Simulation summary

At the HSE06+D3(BJ) level, a S_Se^{×} center (site 3 of 3) in Hf3ZrS5Se3 in #156 (36-atom cell) shows a computed largest gap near EF of 1.000 eV and a computed ε(lowest unoccupied) − ε(highest occupied) of 1.000 eV.

According to DFT-r2SCAN, the Ca-Pt-In compound Ca2Pt2In in #15 has a V/N of 22.6 Å3/atom.

At the BEEF-vdW level, a (100)-oriented surface of Ca-Au-In-Ga compound CaAuInGa in #12 (5.2 Å film) shows a DOS within ~0.2 eV of EF of 0.620 states/eV per atom.

At the DFT-PBEsol level, Ta2Ru3Pd3 in Pmmm shows a DOS within ~0.4 eV of EF of 0.723 states/eV per atom.